Task: estimate the r²SCAN molecular dynamics result for the phosphorus recoil atom in cubic gallium phosphide (space group F-43m, No. 216) (bonded to 4 Ga, 144-atom cell at 0 K, kicked along [0.32 -0.48 1], 26° from pointing at a bonded neighbour, on a line that passes 1.0 Å from the Ga atom 2.1 Å ahead, one trajectory after a recoil of 39.1 eV).
Answer: number of gallium vacancies remaining 0.00, number of phosphorus vacancies remaining 0.00, total number of atoms left in interstitial, off-lattice or antisite positions 3, number of replacement atoms (excluding antisites) 1 and distance between the initial and final positions of the primary knock-on atom (PKA) 6.8 Å